Simulation summary

The complex formed by a H interstitial and a F interstitial in monoclinic ZrO2 (No. 14) (charge +1, spin 1/2, about C1 symmetry, nucleus: Zr with 7 O at 2.06 to 2.33 Å and 1 F at 2.25 Å, 2.23 Å from the atom with the most spin) was studied in hybrid DFT (HSE06) (remark: the isotropic part lacks core polarization), where its b(⁹¹Zr) (axial hf coupling, A∥ = a + 2b) equals -1.33 MHz.